Computed values

crystal & system & theory & remark & result \\
\hline
gaseous GaF3(PMe3) & name: trifluoro(trimethylphosphine)gallium & G0W0@ωB97X-D3(BJ)//ωB97X-D3(BJ) & - & binding energy of occupied level 1 (counted from the highest, with levels of like energy grouped) 11.0 eV \\
gaseous SbFCl2 & name: dichlorofluoroantimony & G0W0@ωB97X-D3(BJ)//ωB97X-D3(BJ) & - & binding energy of occupied level 1 (counted from the highest, with levels of like energy grouped) 11.1 eV \\
gaseous CF3C≡CH & name: 3,3,3-trifluoropropyne & G0W0@ωB97X-D3(BJ)//ωB97X-D3(BJ) & - & binding energy of occupied level 1 (counted from the highest, with levels of like energy grouped) 12.2 eV; binding energy of occupied level 2 (counted from the highest, with levels of like energy grouped) 15.4 eV; binding energy of occupied level 3 (counted from the highest, with levels of like energy grouped) 15.5 eV; binding energy of occupied level 4 (counted from the highest, with levels of like energy grouped) 16.2 eV; binding energy of occupied level 5 (counted from the highest, with levels of like energy grouped) 17.2 eV; binding energy of occupied level 6 (counted from the highest, with levels of like energy grouped) 18.9 eV \\
gaseous Ta(NEtMe) & name: (ethylmethylamido)tantalum & G0W0@ωB97X-D3(BJ)//ωB97X-D3(BJ) & not checked against measurements & binding energy of occupied level 1 (counted from the highest, with levels of like energy grouped) 6.3 eV; binding energy of occupied level 2 (counted from the highest, with levels of like energy grouped) 6.4 eV; binding energy of occupied level 3 (counted from the highest, with levels of like energy grouped) 6.8 eV; binding energy of occupied level 4 (counted from the highest, with levels of like energy grouped) 7.2 eV; binding energy of occupied level 5 (counted from the highest, with levels of like energy grouped) 9.1 eV; binding energy of occupied level 6 (counted from the highest, with levels of like energy grouped) 11.6 eV \\
gaseous Rh(OMe) & name: methoxorhodium & G0W0@ωB97X-D3(BJ)//ωB97X-D3(BJ) & not checked against measurements & binding energy of occupied level 1 (counted from the highest, with levels of like energy grouped) 7.9 eV; binding energy of occupied level 2 (counted from the highest, with levels of like energy grouped) 8.0 eV; binding energy of occupied level 3 (counted from the highest, with levels of like energy grouped) 8.3 eV; binding energy of occupied level 4 (counted from the highest, with levels of like energy grouped) 8.6 eV; binding energy of occupied level 5 (counted from the highest, with levels of like energy grouped) 9.1 eV; binding energy of occupied level 6 (counted from the highest, with levels of like energy grouped) 9.5 eV \\
gaseous GeMe(vinyl) & name: methyl(vinyl)germanium & G0W0@ωB97X-D3(BJ)//ωB97X-D3(BJ) & - & binding energy of occupied level 1 (counted from the highest, with levels of like energy grouped) 8.4 eV; binding energy of occupied level 2 (counted from the highest, with levels of like energy grouped) 10.4 eV; binding energy of occupied level 3 (counted from the highest, with levels of like energy grouped) 13.6 eV; binding energy of occupied level 4 (counted from the highest, with levels of like energy grouped) 14.1 eV; binding energy of occupied level 5 (counted from the highest, with levels of like energy grouped) 15.2 eV; binding energy of occupied level 6 (counted from the highest, with levels of like energy grouped) 16.4 eV \\
gaseous P(tBu) & name: (tert-butyl)phosphorus & G0W0@ωB97X-D3(BJ)//ωB97X-D3(BJ) & not checked against measurements & binding energy of occupied level 1 (counted from the highest, with levels of like energy grouped) 8.9 eV; binding energy of occupied level 2 (counted from the highest, with levels of like energy grouped) 10.0 eV; binding energy of occupied level 3 (counted from the highest, with levels of like energy grouped) 10.5 eV; binding energy of occupied level 4 (counted from the highest, with levels of like energy grouped) 12.2 eV; binding energy of occupied level 5 (counted from the highest, with levels of like energy grouped) 13.4 eV; binding energy of occupied level 6 (counted from the highest, with levels of like energy grouped) 14.0 eV \\
gaseous B(OMe)2 & name: dimethoxoboron & G0W0@ωB97X-D3(BJ)//ωB97X-D3(BJ) & not checked against measurements & binding energy of occupied level 1 (counted from the highest, with levels of like energy grouped) 8.1 eV; binding energy of occupied level 2 (counted from the highest, with levels of like energy grouped) 11.1 eV; binding energy of occupied level 3 (counted from the highest, with levels of like energy grouped) 12.5 eV; binding energy of occupied level 4 (counted from the highest, with levels of like energy grouped) 12.7 eV; binding energy of occupied level 5 (counted from the highest, with levels of like energy grouped) 12.7 eV; binding energy of occupied level 6 (counted from the highest, with levels of like energy grouped) 13.2 eV \\
gaseous MnH(CO)3 & name: tricarbonylhydridomanganese & G0W0@ωB97X-D3(BJ)//ωB97X-D3(BJ) & not checked against measurements; a ground state's spin is unsure & binding energy of occupied level 1 (counted from the highest, with levels of like energy grouped) 7.2 eV; binding energy of occupied level 2 (counted from the highest, with levels of like energy grouped) 7.7 eV; binding energy of occupied level 3 (counted from the highest, with levels of like energy grouped) 8.6 eV; binding energy of occupied level 4 (counted from the highest, with levels of like energy grouped) 9.0 eV; binding energy of occupied level 5 (counted from the highest, with levels of like energy grouped) 9.4 eV; binding energy of occupied level 6 (counted from the highest, with levels of like energy grouped) 10.2 eV \\
gaseous Hf(CH2SiMe3)Cl3 & name: trichloro(trimethylsilylmethyl)hafnium & G0W0@ωB97X-D3(BJ)//ωB97X-D3(BJ) & not checked against measurements & binding energy of occupied level 1 (counted from the highest, with levels of like energy grouped) 10.0 eV; binding energy of occupied level 2 (counted from the highest, with levels of like energy grouped) 11.0 eV; binding energy of occupied level 3 (counted from the highest, with levels of like energy grouped) 11.8 eV; binding energy of occupied level 4 (counted from the highest, with levels of like energy grouped) 11.8 eV; binding energy of occupied level 5 (counted from the highest, with levels of like energy grouped) 12.1 eV; binding energy of occupied level 6 (counted from the highest, with levels of like energy grouped) 12.6 eV \\
gaseous GaBr2 & name: gallium dibromide & G0W0@ωB97X-D3(BJ)//ωB97X-D3(BJ) & not checked against measurements & binding energy of occupied level 1 (counted from the highest, with levels of like energy grouped) 8.9 eV; binding energy of occupied level 2 (counted from the highest, with levels of like energy grouped) 10.9 eV; binding energy of occupied level 3 (counted from the highest, with levels of like energy grouped) 11.0 eV; binding energy of occupied level 4 (counted from the highest, with levels of like energy grouped) 11.4 eV; binding energy of occupied level 5 (counted from the highest, with levels of like energy grouped) 11.6 eV; binding energy of occupied level 6 (counted from the highest, with levels of like energy grouped) 11.9 eV \\
gaseous TiCl3(NHtBu) & name: (tert-butylamido)trichlorotitanium & G0W0@ωB97X-D3(BJ)//ωB97X-D3(BJ) & not checked against measurements & binding energy of occupied level 1 (counted from the highest, with levels of like energy grouped) 9.9 eV; binding energy of occupied level 2 (counted from the highest, with levels of like energy grouped) 11.3 eV; binding energy of occupied level 3 (counted from the highest, with levels of like energy grouped) 11.8 eV; binding energy of occupied level 4 (counted from the highest, with levels of like energy grouped) 12.2 eV; binding energy of occupied level 5 (counted from the highest, with levels of like energy grouped) 12.4 eV; binding energy of occupied level 6 (counted from the highest, with levels of like energy grouped) 12.8 eV \\